DFT results

DFT (r2SCAN) run on RhKCs2H6 (Fm-3m) finished: effective mass of electrons = 0.85 m₀